{"compound": "MgV2Cl6", "space_group": "C2/m", "method": "r2SCAN+D3(BJ)", "remark": "not the ground state; without LO-TO splitting", "highest zone-center phonon frequency [cm⁻¹]": 331}
{"compound": "rock-salt AlAs", "space_group": "Fm-3m", "method": "PBEsol+SOC", "remark": "doubtful: it includes the strain energy of another functional's geometry", "energy relative to the zinc blende structure [meV/atom]": 199.8}